Q: What does AM05 give for Sc3Cu2Zn (P4/mmm)?
A: The density of states within about 0.4 eV of the Fermi level is 0.884 states/eV per atom.

Task: estimate the MS-PBEl result for neutral Nb on the Mo site in Hf₂NbMo₃ (R-3m) (simulation box of 24 atoms).
Answer: density of states within about 0.4 eV of the Fermi level 0.783 states/eV per atom

Task: estimate the r²SCAN result for Ta2NbCN2 (Cm).
Answer: density of states within about 0.4 eV of the Fermi level 0.407 states/eV per atom

Task: estimate the HSE06 result for YRu₂Zn₂C (P4/mmm).
Answer: density of states within about 0.4 eV of the Fermi level 0.340 states/eV per atom